| Compound | Space group | Case | Functional | Remark | Result |
|---|---|---|---|---|---|
| W5Mo5Ge6 | P1 | neutral Ge vacancy (next to 5 Mo and 5 W), 32-atom cell, from the pure elements | DFT (PBEsol) | - | E$_f$ 2.15 eV |
| ordered Cs$_{0.5}$Rb$_{0.5}$Mg$_{0.5}$Cd$_{0.5}$Sb | Pmm2 | - | SCAN | - | average volume per atom 35.4 Å^3/atom |
| ε-indium monoselenide | P$\bar{6}$m2 | Pb substitutional on Se (site 1 of 2), 1 in 16 | r²SCAN+rVV10 | - | unit cell dimension a 4.002 Å; unit cell dimension c 17.22 Å; average bond length at the dopant site (3 nearest neighbors) 3.036 Å; ΔV/V (per-atom volumes) 1.393 % |
| TiN$_3$Cl$_3$ | P$\bar{1}$ | neutral Ti-site vacancy, 28-atom cell | r²SCAN+rVV10 | - | net spin magnetic moment per cell 2 μB; maximum spin magnetic moment on a single atom 0.398 μB |
| PtSe | P42/m | neutral Ne interstitial, 32-atom cell | r2SCAN meta-GGA | - | largest displacement magnitude among host-lattice atoms 0.371 Å |
| TaIrCo(10$\bar{1}$0) slab | P6$_3$/mmc | 3.7 Å film | r2SCAN meta-GGA | - | work function φ 4.03 eV |
| La$_2$WN$_4$(010) slab | Fddd | 13.3 Å film | HSE06 hybrid DFT | - | surface energy 1.32 J/m² |
| orthorhombic URh2Ge2 | Cmme | arsenic substituting for germanium (5-fold site), 1 in 12 | PET-OMat-S (machine-learned potential) | not the ground state | ΔE$_{sub}$ -0.20 eV |
| AlPSiS | P3m1 | - | HLE16 | - | mean high-frequency relative permittivity 5.721; direction-averaged n(0) 2.392; birefringence Δn (n$_e$ − n$_o$) -0.606 |
| Mg2Pt9Ga | P4/mmm | neutral Pt vacancy (site 1 of 4), 24-atom cell, from the pure elements | OFR2 | doubtful: it includes the strain energy of another functional's geometry | E$_f$ 1.33 eV |
| ordered Hg$_{0.2}$Zn$_{0.8}$S$_{0.6}$Se$_{0.4}$(010) slab | Imm2 | 7.9 Å film | HISS+SOC | - | calculated bandgap 2.88 eV |
| PbSnS$_2$(10$\bar{1}$0) slab | P$\bar{3}$m1 | 8.3 Å film | r2SCAN meta-GGA | - | CBM depth below vacuum 3.90 eV |